Computed values

Crystal	Method	Zero-point energy change on adsorption (ΔZPE) [eV]	net atoms-in-molecules (AIM) charge of the adsorbate [e]	ΔWF on adsorption, 1.14 nm² per adsorbate [eV]	Largest harmonic frequency of the adsorbed species [1/cm]
CH₃CH₂CH₃ on the (110) surface of tungsten	rev-vdW-DF2	-0.03	-0.05	-0.43	3001